hybrid DFT (HSE06) predicts that the (0 0 1) facet of GeLiO₅Ta [C2/c] (outermost layer a half layer of LiGeO, subsurface O, from the bulk band edges) has a conduction band minimum below the vacuum level of 3.08 eV.
hybrid DFT (HSE06) predicts that the (1 1 0) facet of S₃Tl₄ [P2₁/c] (outermost layer 3 Tl, subsurface TlS₂, from the bulk band edges) has a conduction band minimum below the vacuum level of 3.40 eV.
DFT (r2SCAN) gives the (1 0 0) facet of danburite (B₂CaO₈Si₂) (outermost layer O, subsurface 2 B, 2 O and 2 O, from the bulk band edges) a conduction band minimum below the vacuum level of 0.80 eV.
r2SCAN+rVV10 gives the (11-1) surface of C30H26Cu3N4O10 [P-1] (ending in H (out of C2H2) over COH3 (out of C2O3H4), H, CO2H (out of C2O3H4), 2 C, O, CuH, H, C2H (out of C2H2) and C3NH, from the bulk band edges) a conduction band minimum below the vacuum level of 3.97 eV.
DFT (r2SCAN) predicts that the (1 0 0) facet of BaLu₂O₄ [Pnma] (outermost layer a half layer of Ba, subsurface O, from the bulk band edges) has a conduction band minimum below the vacuum level of -0.56 eV.
DFT (r2SCAN) gives the (2 1 0) facet of ordered Mg₀.₂₅Cd₀.₇₅O [P4̄3m] (outermost layer a half layer of MgCd, subsurface O, from the bulk band edges) a conduction band minimum below the vacuum level of 4.76 eV.
DFT (r2SCAN) gives the (112̄0) facet of w-boron nitride [P6₃mc] (outermost layer BN, subsurface BN, from the bulk band edges) a conduction band minimum below the vacuum level of 0.95 eV. Experimentally, BN (cubic, F-43m) has an electron affinity of -0.3 eV.
r2SCAN+rVV10 predicts that the (001) surface of Cd4Te2SeS [I-42m] (ending in half a plane of Cd over SeS, from the bulk band edges) has a conduction band minimum below the vacuum level of 4.60 eV.
r2SCAN+U predicts that the (110) surface of MnGeO4 [Cmmm] (ending in O over Mn, from the bulk band edges) has a conduction band minimum below the vacuum level of 6.95 eV.
hybrid DFT (HSE06) predicts that the (101̄10) facet of GeSb₂Se₄ [R3̄m] (outermost layer Se, subsurface Sb, from the bulk band edges) has a conduction band minimum below the vacuum level of 4.15 eV.
hybrid DFT (HSE06) predicts that the (1 1 1) facet of thortveitite-type scandium pyrogermanate (outermost layer O, subsurface O and Sc, from the bulk band edges) has a conduction band minimum below the vacuum level of 1.86 eV.
hybrid DFT (HSE06) predicts that the (131) surface of Na3Mn2SbO6 [C2/m] (ending in O over Na3Mn2SbO4, from the bulk band edges) has a conduction band minimum below the vacuum level of 1.85 eV.
DFT (r2SCAN) gives the (0 0 1) facet of CaV₂O₆·4H₂O [P1̄] (outermost layer H, subsurface H and O, from the bulk band edges) a conduction band minimum below the vacuum level of 5.34 eV.
r2SCAN+rVV10 gives the (1 0 0) facet of IrSbSe₄ [C2/m] (outermost layer Se, subsurface Se and IrSb, from the bulk band edges) a conduction band minimum below the vacuum level of 4.86 eV.
DFT (r2SCAN) gives the (0 1 0) facet of Ca₅Ge₃O₁₁ [P1̄] (outermost layer 2 O (out of GeO₂), subsurface Ca, Ge (out of GeO₂) and O, from the bulk band edges) a conduction band minimum below the vacuum level of 1.79 eV.
r2SCAN+rVV10 gives the (1 1 0) facet of sulvanite-type copper tantalum telluride (outermost layer a half layer of Cu₂Te₂, subsurface CuTaTe₂, from the bulk band edges) a conduction band minimum below the vacuum level of 3.34 eV.
hybrid DFT (HSE06) gives the (100) surface of ZnHfN2 [I41/amd] (ending in ZnHfN2 over ZnHfN2, from the bulk band edges) a conduction band minimum below the vacuum level of 2.40 eV.
DFT (r2SCAN) predicts that the (010) surface of MgGaF5 [C2221] (ending in half a plane of F over Ga, from the bulk band edges) has a conduction band minimum below the vacuum level of 5.47 eV.
DFT (r2SCAN) predicts that the (1 0 1) facet of tetragonal palladium(II) sulfide (outermost layer Pd, subsurface 2 S, from the bulk band edges) has a conduction band minimum below the vacuum level of 5.55 eV.
DFT (r2SCAN) predicts that the (100) surface of Zn4P6N12Se [I-43m] (ending in 2 N over P4Se, from the bulk band edges) has a conduction band minimum below the vacuum level of 2.73 eV.
DFT (r2SCAN) predicts that the (0 0 1) facet of high-pressure delta-vanadium(V) oxide (outermost layer O, subsurface O, from the bulk band edges) has a conduction band minimum below the vacuum level of 6.26 eV. In experiments on V2O5 (Pmmn), the electron affinity is 6.46 eV.
DFT (r2SCAN) predicts that the (1 0 1̄) facet of IrO₄Y [P2₁/c] (outermost layer a half layer of O, subsurface a half layer of O and O, from the bulk band edges) has a conduction band minimum below the vacuum level of 5.50 eV.
r2SCAN+rVV10 predicts that the (1 1 0) facet of In₂STe₂ [Imm2] (outermost layer Te, subsurface In, from the bulk band edges) has a conduction band minimum below the vacuum level of 4.54 eV.
DFT (r2SCAN) gives the (101) surface of Ag2Cu2O3 [I41/amd] (ending in 2 O over AgCu3, from the bulk band edges) a conduction band minimum below the vacuum level of 4.79 eV.